{"formula": "bare m-ZrO₂(001) with adsorbed NH₂", "case": "molecular adsorption, coverage 0.93 nm⁻²", "xc": "r2SCAN+rVV10", "remark": "the surface is metastable, as it has a lower form", "shortest interfacial N-Zr bond, adsorbate N to substrate Zr [angstrom]": 2.37, "largest change in N-H bond length on adsorption [angstrom]": -0.011}